cubic Y2O3 (Ia-3), interstitial H next to interstitial O, charge 0, spin 1/2, about C1 symmetry, nucleus: Y with 7 O at 2.25 to 2.38 Å, 2.26 Å from the atom with the most spin | HSE (remark: this charge is never the stable one; the isotropic part lacks core polarization) | ⁸⁹Y hyperfine A-tensor eigenvalue of smallest magnitude 7.39 MHz | ⁸⁹Y HFC principal value (middle in magnitude) 8.61 MHz | largest-magnitude principal value of the ⁸⁹Y hyperfine tensor 9.09 MHz